Simulation summary

Q: What does harmonic transition-state theory on RPBE//rev-vdW-DF2 give for the reaction Rh(Me-amd)(CO)2* + O* → Rh(CO)2* + CH3NC(CH3)(O)NCH3* on Rh(111) precovered with 10.2 O per nm² (1.57 nm² cell, Me-amd: N,N'-dimethylacetamidinate) (remark: the barrier may be too high, as the path starts above the reactants' lowest state; DFT didn't follow the whole path; may be too fast, as any rise to the separated fragments isn't counted)?
A: The log10 k_fwd (s⁻¹ per site, unit coverages) at 200 °C is -34.3, the log10 k_fwd (s⁻¹ per site, unit coverages) at 300 °C is -26.0 and the log10 k_fwd (s⁻¹ per site, unit coverages) at 400 °C is -20.2.

Task: estimate the binary-encounter-Bethe (BEB) theory on G0W0 levels//ωB97X-D3(BJ) result for gaseous IrOBr3 (name: tribromooxoiridium) (remark: not checked against measurements).
Answer: maximum total ionisation cross section by electron impact 19.4 Å² and peak position of the electron-impact ionization cross section 68 eV

Task: estimate the DFT-r2SCAN result for the tetragonal (P42/nmc) phase of ZrO2 doped with Ca on 6.25% of cation sites, with 3.12% of the O sites vacant for charge compensation (epitaxially strained to the (111) plane of the polar phase at 0% biaxial strain, in its own lowest-energy orientation, single Zr30Ca2O62 SQS) (remark: not checked against measurements; the tetragonal cell is distorted, and is tetragonal only on average).
Answer: mean electronic dielectric constant 4.92

Task: estimate the PBEsol on HSE06 geometries result for the (Si_Al + Si_Al) complex in theta-Al2O3 (q = +1, S = 1/2, at the Al site with 4 O neighbors (avg. 1.77 Å) and the Al site with 4 O neighbors (avg. 1.77 Å), approximately Cs symmetry) (remark: this charge is never the stable one).
Answer: net spin magnetization summed over all Al sites 0.07 electrons, net spin magnetization summed over all O sites 0.43 electrons and net spin magnetization summed over all Si sites 0.50 electrons

Task: estimate the PBEsol on HSE06 geometries result for Mg on Hf's site next to S on O's site in monoclinic HfO2 (space group P21/c) (charge +1, spin 1/2, on the O site with 3 Hf at a mean 2.08 Å, about C1 symmetry, nucleus: O with 3 Hf at 2.10 to 2.18 Å and 1 Mg at 2.13 Å, 2.92 Å from the atom with the most spin) (remark: this charge is never the stable one; the sign means little, as η is near 1).
Answer: quadrupolar coupling constant χ of oxygen-17 1.01 MHz

Q: What does HSE06 on r²SCAN geometries give for an O atom (bonded to 2 In and 2 Zn at 1.94 to 2.14 Å) in amorphous In-Zn mixed oxide with a molar In-to-Zn ratio of 1:2 (quenched structure 3, no defects) (remark: such values missed their lab check; a learned potential made the glass)?
A: The oxygen-17 quadrupolar coupling C_Q is 2.29 MHz.

Task: estimate the rev-vdW-DF2 result for an ordered monolayer of the phosphonic acid C11H25O3P (R-PO(OH)2 → RPO3H* + ½ H2, R = undecyl) on pristine (111) facet of Al (3.63 molecules per square nanometre, with 1 in the computational cell).
Answer: number of tail bonds in the gauche conformation 0 per cell, number of adsorbate–surface bonds averaged over the molecules 2 per molecule and average O(molecule)–Al(surface) bond distance 1.94 Å

Q: What does r²SCAN+rVV10 give for the band of the antisymmetric deformation of CH3 bonded to Sn (4 modes per cell) at the reacting site after the step O-SnMe3* + H2O → O-SnMe2(OH)* + CH4 (earlier: SnMe4 binds at O-H and loses Me as CH4) on amorphous InGaZnO4 with a surface OH density of 6.9 nm⁻² (A_cell = 1.2 nm²) (remark: such values missed their lab check in r2SCAN+rVV10; one small patch, and a learned potential made the glass; the product may have lower forms)?
A: The mean harmonic wavenumber weighted by IR intensity is 1442 1/cm and the harmonic wavenumber ν̃ of the deuterated analogue (D instead of H) is 1043 1/cm.

Task: estimate the DFT-HSE06 result for Nb on Mg's site in MgO (space group Fm-3m) (net spin 0 μB at charge +3 and 1 μB at charge +2) (remark: such energies were too low in their lab check).
Answer: vertical transition energy for radiative electron capture, initial charge state +3 2.62 eV, vertical photoionisation energy for electron release from charge state +2 5.14 eV, vertical optical emission energy, defect to valence band, charge +2 before capture 1.40 eV and vertical valence-band-to-defect transition energy, initial charge +3 3.92 eV

Task: estimate the DFT-r2SCAN result for C on Si's site next to interstitial K in alpha-quartz SiO2 (space group P3221) (in its lowest form at each charge) (remark: depends on the cell's size; not checked against measurements).
Answer: pressure coefficient of ε(+1/0) − E_V 205 meV/GPa and linear pressure coefficient of E_CBM − ε(+1/0) -112 meV/GPa

Q: What does rev-vdW-DF2 give for (CH2)_N in free-standing monolayer h-BN (remark: the same atoms are lower as another defect; not checked against measurements)?
A: The formation energy when neutral (from graphite, H2 gas and N2 gas) is 4.72 eV.

Q: What does DFT-r2SCAN give for an O vacancy with 2 neighboring O replaced by 2 N, near the a-HfO2/a-In2O3 interface (at a depth of 2.0 Å in amorphous HfO2 from interface 1) (remark: one site in one model; the defect moves or rebonds away from this site; a nearby site is lower; a lower state of another sort isn't counted; an unsure charge correction; the same calculation in HSE06 missed its lab check)?
A: The (+6/+2) charge transition level above the a-In2O3 VBM is 0.96 eV.

Q: What does optB88-vdW//rev-vdW-DF2 give for the reaction HfCp2Cl2* + SiI3* → HfCp2Cl* + SiClI3* on Si-terminated HfSi(210) (axes b < c < a) (remark: the same calculation in rev-vdW-DF2 missed its lab check; an adsorbate has partly split; only an estimate, as no saddle converged)?
A: The E_TS − E_IS, with the reactants adsorbed separately as the initial state is 1.63 eV.

Task: estimate the r²SCAN on HSE06 geometries result for the point defect Tc_Si in β-Si3N4 (space group P63/m) (charge -2, spin 1/2, about C1 symmetry, nucleus: Si with 4 N at 1.65 to 1.76 Å, 3.03 Å from the atom with the most spin).
Answer: net unpaired spin inside the atomic Voronoi polyhedron 0.017 electrons

Task: estimate the ωB97M-V/C-PCM//B3LYP-D4 result for the breaking of the In-N bond in a cluster model of InN, In(NH2)2(NH3)-NHIn(NH2)2(NH3), by HF with H3O⁺ participation in the aqueous phase (reactants plus 3 explicit H2O, preformed etchant complex conc. 1 M, incoming group attaches to the metal first) (remark: this method missed its lab check; the metal has fewer neighbors than in many solids, so may react far more easily than its film; the metal may hold too few waters; ωB97M-V's barriers on metals are below measured ones; forms with a further bridge, which can be much lower, were left out).
Answer: Δ‡G at 25 °C (greatest increase from the reactants or any preceding local minimum) 83.1 kJ mol⁻¹ and log10 of the Eyring rate constant per bond (s⁻¹) at 25 °C and 1 M preassociated etchant -1.8

Task: estimate the HISS result for the point defect Fe_Sn in rutile SnO2 (spin magnetic moments of 3 and 4 μB in charge states +1 and 0, respectively) (remark: a lower electronic state was found; from an extrapolated curve; such barriers missed their lab check, and real ones can be far lower).
Answer: electron capture barrier E_b (classical, CCD, initial charge state q = +1) 1.22 eV